{"compound": "an O vacancy with 2 La in place of 2 Hf beside it near the interface of amorphous HfO2 on amorphous InGa3Zn2O8", "system": "0.2 Å into the amorphous HfO2 from interface 1", "method": "DFT-r2SCAN", "remark": "one site in one model; shallow levels aren't counted; includes a wider rearrangement of the stack", "stable charge across the gap of amorphous InGa3Zn2O8 [e]": 0.00}